Formula	Symmetry	Method	Remark	Result
Fe1 Ni9 Sn2	P4/mmm, No. 123	r2SCAN meta-GGA	-	magnetic moment on the iron atom 3.23 μB
Zr3TiPd2	P4mm	r2SCAN meta-GGA	metallic, and in good metals electrons carry most of the heat	K/G 2.75; longitudinal wave speed cL 5.05 km s⁻¹; shear sound velocity 2.50 km s⁻¹; vm 2.81 km s⁻¹; Debye temp. 313 K; minimum phonon thermal conductivity 0.79 W/mK
Cu1 Fe1 K1 O8 P2	P2₁/c, No. 14	r2SCAN+U	-	effective electron mass in the b direction 15 m₀
BaMg3Ni	Pm-3m	r2SCAN meta-GGA	-	reflectance at 450 nm 53 %; reflectance at 550 nm 50 %; reflectance at 633 nm 47 %; reflectance at 650 nm 45 %
Ca1 Pd1 Si1	Pnma, No. 62	r2SCAN meta-GGA	-	unscreened plasma energy of the conduction electrons 4.12 eV; minimum Drude plasma frequency over polarization directions 3.50 eV; lowest plasmon excitation energy 2.25 eV; energy width of the transparent range above the plasmon 0.00 eV; plasmonic figure of merit −ε′/ε″ at 633 nm 0.54; solar absorptivity of the opaque material 41 %
Ba4 Li1 O12 U3	Im3̄m, No. 229	r2SCAN+U	-	NN U–O separation 2.04 Å; NN Li–O separation 2.32 Å; NN Ba–O separation 3.08 Å
Br8 Hg2 Rb1 Tc1	P1̄, No. 2	r2SCAN+rVV10	-	NN Tc–Br separation 2.50 Å; NN Hg–Br separation 2.66 Å; NN Rb–Br separation 3.34 Å
C₄H₁₂FNO₄Os	Aem2, No. 39	r2SCAN+rVV10	-	principal component of the electric field gradient at the nitrogen site 0.162 ×10²¹ V/m²; nitrogen electric field gradient (EFG) asymmetry parameter 0.32; absolute value of the nuclear quadrupole coupling constant of nitrogen 0.080 MHz; frequency of the uppermost N NQR line 0.067 MHz; principal component of the electric field gradient at the fluorine site 11.0 ×10²¹ V/m²; fluorine electric field gradient (EFG) asymmetry parameter 0.01
Sr2MgZn3Al4	P-4m2	r2SCAN meta-GGA	-	absolute value of the nuclear quadrupole coupling constant of magnesium 3.96 MHz; frequency of the uppermost Mg NQR line 1.19 MHz
α-quartz-type GaAsO₄	P3₁21, No. 152	HSE06 hybrid DFT	-	computed energy gap 5.41 eV
Ti3C2Bi	P63/mmc	r2SCAN meta-GGA	metallic, and in good metals electrons carry most of the heat	K/G 1.86; longitudinal wave speed cL 5.74 km s⁻¹; shear sound velocity 3.21 km s⁻¹; vm 3.57 km s⁻¹; Debye temp. 442 K; minimum phonon thermal conductivity 1.2 W/mK
In2 Pd3 Sb2	P2₁/c, No. 14	r2SCAN meta-GGA	-	DOS at the Fermi level 0.31 per eV per atom
Li3 O6 Rh1 Tl2	C2/m, No. 12	r2SCAN shifted to the HSE06 gap	-	computed absorption threshold measured from the band-gap energy 0.44 eV; photon energy at which the direct absorption coefficient reaches 10 μm⁻¹ 2.63 eV; direct optical absorption coefficient α at λ = 589 nm 0.44 per μm; η_max of an ideal 0.5 μm thick solar cell (direct transitions only) 15.1 %
Ba2 Se2 Te1	I4/mmm, No. 139	r2SCAN+rVV10	elastically unstable	single-crystal elastic constant C11 74.2 GPa; single-crystal elastic constant C12 30.8 GPa; single-crystal elastic constant C13 1.4 GPa; single-crystal elastic constant C33 89.3 GPa; single-crystal elastic constant C44 -3.6 GPa; single-crystal elastic constant C66 37.0 GPa
Ag1 F6 In1 Zn1	P3̄1c, No. 163	r2SCAN meta-GGA	-	shear modulus G 14.7 GPa; Young's modulus (Y) 40.1 GPa; Poisson's ratio 0.37; mass per unit volume 5.08 g/cm^3; bulk modulus of elasticity 41.0 GPa; universal anisotropic index 1.6
Ge3 La3 Zn1	Imm2, No. 44	r2SCAN meta-GGA	-	orbital-resolved DOS at EF for La 5d (eV⁻¹ per La atom) 0.71; orbital-resolved DOS at EF for La 4f (eV⁻¹ per La atom) 0.062; orbital-resolved DOS at EF for Zn 3d (eV⁻¹ per Zn atom) 0.010; orbital-resolved DOS at EF for Ge 4s (eV⁻¹ per Ge atom) 0.024; orbital-resolved DOS at EF for Ge 4p (eV⁻¹ per Ge atom) 0.11